First-principles data

Within r²SCAN+D3(BJ)-ATM, trigonal Al$_3$P$_2$As (P3m1) is found to have a bulk modulus B$_0$ of 87 GPa.

monoclinic WSnO$_5$ (Pm) (+2.4% uniaxial deformation along [001]) was studied in PET-OMat-S (machine-learned potential), where its cell volume per atom equals 14.5 Å^3/atom.

Within optB88-vdW, monoclinic GaScO$_3$ (C2/m) (remark: doubtful: it includes the strain energy of another functional's geometry) is found to have a formation energy from the elements of -2.89 eV atom⁻¹.

cubic Na₃ScI₆ (Fm3̄m, #225) (at 6 GPa) was studied in HSE06 hybrid DFT, where its calculated E$_g$ (direct) equals 3.026 eV.

Within HSE06 hybrid DFT, Sc2PbS4 (Pnma) is found to have a calculated E$_g$ (direct) of 2.713 eV.

tetragonal HgCa$_2$H$_6$ (I4/mmm) was studied in r2SCAN meta-GGA, where its formation energy from the elements equals -0.22 eV atom⁻¹.

Rb2Sn2O3 (R-3m) was studied in DFT (PBE), where its direction-averaged hole mass m$_h$ (harmonic mean) equals 0.251 m0.

Within DFT (PBEsol), orthorhombic MnLi$_2$F$_4$ (Cmmm) (remark: doubtful) is found to have an electron band mass of 3.94 m0.